DFT results

Task: estimate the DFT (r2SCAN) result for monoclinic calcium hafnium zirconium oxide Ca₂HfZrO₆ (space group No. 14).
Answer: static relative permittivity 33.1

Q: What does r²SCAN+rVV10 give for monoclinic Al₂ZnTe₂Se₂ (space group No. 5)?
A: The volume per atom is 27.2 Å3/atom.